Simulation summary

According to PBEsol, rhombohedral SnGe (#160) has a lattice constant a of 4.312 Å, a lattice constant c of 53.68 Å, a density of 5.514 g/cm³, a mean distance to the nearest neighbour of 2.604 Å and a shortest distance from Sn to another atom of 2.645 Å.